Calculated properties

potassium tetrachloroplumbate(II) (K₂PbCl₄) (space group C2/m, monoclinic) / HSE06 / lattice parameter a: 14.51 Å / lattice parameter b: 4.186 Å / lattice constant c: 8.812 Å / crystal density: 3.130 g/cc / avg. NN distance rNN: 2.980 Å / cell angle beta (conventional cell): 122.1 degrees